DFT results

monoclinic Lu4Al2O9, element: Al; r²SCAN, initial state alone; site-averaged Al 2p3/2 BE (initial-state approximation): 68.70 eV; range of initial-state Al 2p3/2 binding energies across sites: 0.11 eV